DFT results

Calculations on monoclinic rubidium potassium lead sulfide RbKPb<sub>2</sub>S<sub>3</sub> (space group Cm, monoclinic) with r²SCAN (remark: doubtful: the cell and its end members may not have kept one structure) yield a formation energy referenced to the C2/m phases of K<sub>2</sub>Pb<sub>2</sub>S<sub>3</sub> and Rb<sub>2</sub>Pb<sub>2</sub>S<sub>3</sub> of -0.123 meV/atom.